Simulation summary

| compound | symmetry | case | method | remark | result |
|---|---|---|---|---|---|
| InGaZnO4 | P2/m | defect pair of substitutional Al on the Zn site and substitutional Li on the Zn site, Ga and Zn ordered in rows, charge +1, spin 1/2, about C1 symmetry, nucleus: Ga with 4 O at 1.84 to 1.89 Å, 2.63 Å from the atom with the most spin | HSE06 | - | ⁶⁹Ga quadrupolar coupling constant C_Q -8.64 MHz; electric field gradient asymmetry parameter 0.76; Voronoi spin population of the atom -0.005 electrons; local s-channel spin population (PAW-sphere projection) -0.003 electrons; p-orbital spin population in the atom's PAW sphere -0.005 electrons; N_d↑ − N_d↓ in the atom's PAW sphere 0.001 electrons |
| vacuum-separated HfO2 (112) slab containing 8 cation planes and constructed from the tetragonal structure (space group P42/nmc) | - | indices based on a 3.6 × 3.6 × 5.2 Å unit cell, F substituted for 2 O per 36 Å² on each face, 2 F per O removed | PBEsol on r²SCAN+rVV10 geometries | not checked against measurements; the bare film is only metastable; it may have no barrier to the lower form; only metastable | ΔE per O → 2 F exchange vs. the bare slab (HF in, H2O out, negative if favorable) -2.563 eV |
| t-Hf0.5Zr0.5O2:Na (P42/nmc) with 6.25% Na on the cation sublattice and 4.69% charge-compensating V_O on the O sublattice | - | fully relaxed, single Hf15Zr15Na2O61 SQS | r²SCAN+rVV10 | the tetragonal cell is distorted, and is tetragonal only on average | mass per unit volume 7.914 g cm⁻³; effective polar phonon frequency ω_eff 245 cm⁻¹ |
| hydroxylated (0001) slab of wurtzite ZnO (bridging OH: 5.6 nm⁻²) | - | Cl atom (bonded to Zn of the surface) of reacted AlCl3 (split into AlCl2 (on O and Zn) and Cl (on Zn)), adsorbate coverage of 0.92 per nm² | r²SCAN+rVV10 | the slab has an unscreened polarization field; other products may be lower | interatomic distance of the Cl-Zn bond (adsorbate to substrate) 2.37 angstrom; height above the topmost non-hydrogen atom of the adsorbate-free surface 0.6 angstrom |